Computed values

ωB97M-V/SMD//B3LYP-D4 gives neutral aqueous hydrolysis of GaCl2(H2O)–NHGa(OH)2(H2O) (a cluster mimicking GaN) at the Ga–N bond (3 further explicit waters, in pure water, hydrolysis) (remark: this method missed its lab check; the metal has fewer neighbors than in many solids, so may react far more easily than its film; the metal may hold too few waters; ωB97M-V's barriers on metals are below measured ones; forms with a further bridge, which can be much lower, were left out) a ΔG‡ component at 25 °C from the electronic energy in vacuum of -37.9 kJ/mol, a ΔΔG‡_solv (continuum model, 25 °C) of 37.8 kJ/mol, a zero-point component ΔE_ZPE of the Gibbs activation energy at 25 °C of 3.0 kJ/mol, a thermal enthalpy part of the Gibbs energy barrier at 25 °C of -2.0 kJ/mol and a −TΔS‡ at 25 °C of 51.0 kJ/mol.
ωB97M-V/SMD//B3LYP-D4 gives the aqueous cleavage of the Si-H bond of Si(OH)-H on an edge of a ten-atom cage cut from silicon and capped with H, as on a (100) face (a cluster model of silicon) by OH⁻ with N(CH3)4⁺ (3 further explicit waters, etchant at 1 mol/L, its parts already together, associative path) (remark: this method missed its lab check) a ΔG‡ component at 25 °C from the electronic energy in vacuum of 12.5 kJ/mol, a ΔΔG‡_solv (continuum model, 25 °C) of 54.0 kJ/mol, a zero-point component ΔE_ZPE of the Gibbs activation energy at 25 °C of -15.5 kJ/mol, a thermal enthalpy part of the Gibbs energy barrier at 25 °C of 1.2 kJ/mol and a −TΔS‡ at 25 °C of -3.9 kJ/mol.
ωB97M-V/SMD//B3LYP-D4 gives Si–N bond cleavage in SiF3-NHBH2 (a cluster model of SiBN) by H3PO4 in aqueous solution (3 further explicit waters, etchant at 1 mol/L, associative path) (remark: this method missed its lab check; ωB97M-V's Si-N barriers are far below those from measured etch rates) a ΔG‡ component at 25 °C from the electronic energy in vacuum of 64.5 kJ/mol, a ΔΔG‡_solv (continuum model, 25 °C) of -64.4 kJ/mol, a zero-point component ΔE_ZPE of the Gibbs activation energy at 25 °C of 2.5 kJ/mol, a thermal enthalpy part of the Gibbs energy barrier at 25 °C of -3.4 kJ/mol and a −TΔS‡ at 25 °C of 62.8 kJ/mol.
ωB97M-V/SMD//B3LYP-D4 predicts that Si-O hydrolysis in Si(OH)3-OSi(NH2)3 (SiON cluster model, aqueous, H3PO4-assisted) (3 further explicit waters, etchant at 1 mol/L, associative path) (remark: this method missed its lab check) has a ΔG‡ component at 25 °C from the electronic energy in vacuum of 250.5 kJ/mol, a ΔΔG‡_solv (continuum model, 25 °C) of -175.3 kJ/mol, a zero-point component ΔE_ZPE of the Gibbs activation energy at 25 °C of 3.1 kJ/mol, a thermal enthalpy part of the Gibbs energy barrier at 25 °C of -2.5 kJ/mol and a −TΔS‡ at 25 °C of 5.5 kJ/mol.
ωB97M-V/SMD//B3LYP-D4 gives Ti–O bond cleavage in Ti(OH)3-OTi(OH)3 (a cluster model of TiO2) by HF in aqueous solution (no further explicit waters, etchant at 1 mol/L, a path on which the metal first binds the new group) (remark: this method missed its lab check; the metal has fewer neighbors than in many solids, so may react far more easily than its film; the metal may hold too few waters; ωB97M-V's barriers on metals are below measured ones; forms with a further bridge, which can be much lower, were left out) a ΔG‡ component at 25 °C from the electronic energy in vacuum of 84.1 kJ/mol, a ΔΔG‡_solv (continuum model, 25 °C) of -11.5 kJ/mol, a zero-point component ΔE_ZPE of the Gibbs activation energy at 25 °C of -4.8 kJ/mol, a thermal enthalpy part of the Gibbs energy barrier at 25 °C of -3.7 kJ/mol and a −TΔS‡ at 25 °C of 6.4 kJ/mol.
ωB97M-V/SMD//B3LYP-D4 predicts that the aqueous cleavage of the Si-N bond of SiF3-NHCH3 (a cluster model of SiCN) by HF with H3O⁺ (3 further explicit waters, etchant at 1 mol/L, its parts already together, associative path) (remark: this method missed its lab check; ωB97M-V's Si-N barriers are far below those from measured etch rates) has a ΔG‡ component at 25 °C from the electronic energy in vacuum of 112.4 kJ/mol, a ΔΔG‡_solv (continuum model, 25 °C) of -33.3 kJ/mol, a zero-point component ΔE_ZPE of the Gibbs activation energy at 25 °C of -3.5 kJ/mol, a thermal enthalpy part of the Gibbs energy barrier at 25 °C of 1.3 kJ/mol and a −TΔS‡ at 25 °C of -4.2 kJ/mol.
ωB97M-V/SMD//B3LYP-D4 gives HF-induced Si-Br cleavage in SiH2(SiH3)-Br (halogen-etched Si cluster model, aqueous) (3 further explicit waters, etchant at 1 mol/L, associative path) (remark: this method missed its lab check; rough, as its top isn't a saddle) a ΔG‡ component at 25 °C from the electronic energy in vacuum of -11.9 kJ/mol, a ΔΔG‡_solv (continuum model, 25 °C) of -9.1 kJ/mol, a zero-point component ΔE_ZPE of the Gibbs activation energy at 25 °C of 6.8 kJ/mol, a thermal enthalpy part of the Gibbs energy barrier at 25 °C of 3.7 kJ/mol and a −TΔS‡ at 25 °C of 39.7 kJ/mol.